{"compound": "triclinic Ca₁₂CoMn₃Zr₁₆O₄₈", "space_group": "P1, No. 1", "method": "r2SCAN meta-GGA", "bulk modulus [GPa]": 143}
{"compound": "rhombohedral yttrium oxide fluoride", "space_group": "R3̄m, No. 166", "method": "r2SCAN meta-GGA", "bulk modulus [GPa]": 146}